Calculated properties

TM predicts that a thin (001)-oriented layer of Ir6NiGa5 (approximately 13 Å thick, {110} in cubic notation) has a net magnetic moment of 0.13 μB per atom.
PBEsol+D3(BJ) predicts that Br substituting for Se (site 3 of 3) in Ga4Se3S [Pmc21] (1 in 12) (remark: doubtful: it includes the strain energy of another functional's geometry) has a substitution energy of 0.67 eV.
DFT-r2SCAN predicts that a (010)-oriented surface of Hf6VZn5 [Cmmm] (6.9 Å thick film) has a net magnetic moment of 0.20 μB per atom.
Hartree-Fock gives P substituting for S (2-fold site) in PtGeS2Se [C2/m] (8.33% P) a theoretical widest gap near the Fermi level of 8.061 eV and a theoretical gap between filled and empty levels of 8.061 eV.
TM gives a neutral O monovacancy (VO) (next to 1 Al and 1 Zr) in Sr3ZrAl2O9 [P-3m1] (45-atom supercell, referenced to the pure elements) (remark: doubtful: it includes the strain energy of another functional's geometry) a formation energy of 0.61 eV.
DFT-r2SCAN gives Sc4Bi2O [I4/mmm] (remark: doubtful: it relaxed to a cell whose proportions differ from the given one's by over 8%) a formation energy of -1.38 eV per atom.
DD-RSH-CAM gives a Ni atom occupying a B lattice site (NiB) in BaBOF3 [P21/c] (sublattice concentration 1/8) (remark: doubtful) a theoretical widest gap near the Fermi level of 8.287 eV.
TM predicts that a neutral Au monovacancy (VAu) in La2PtAuZn4 [Amm2] (periodic cell with 32 atoms) has a density of states within about 0.4 eV of the Fermi level of 0.587 states/eV per atom.